MgCdSe2 (space group Pmn21) by HSE06 => formation energy from the elements -1.01 eV atom⁻¹
LaBa₂SbO₆ (space group Fm3̄m) by r2SCAN-L => formation energy from the elements -2.81 eV atom⁻¹